| formula | system | theory | remark | activation energy of permeability (per atom, from Cl2 gas) [eV] |
|---|---|---|---|---|
| additional Cl atom in a-WN | in one cell, at the highest saddle of the easiest endless path, with nearby atoms W 2.18, N 2.28, W 2.41, W 2.68 Å away, without zero-point energy | r²SCAN | not checked against measurements; for H in metallic glasses such barriers are mostly above the measured ones; a learned potential made the glass | 4.99 |
| additional Cl atom in a-TaN | average over simulation cells, zero-point energy not included | PBEsol on rescaled r2SCAN geometries | not checked against measurements; an unconverged hop may be higher; the glass itself settled at a saddle, which makes this unsure; leaves out a cell with no converged saddle; for H in metallic glasses such barriers are mostly above the measured ones; a learned potential made the glass | 3.72 |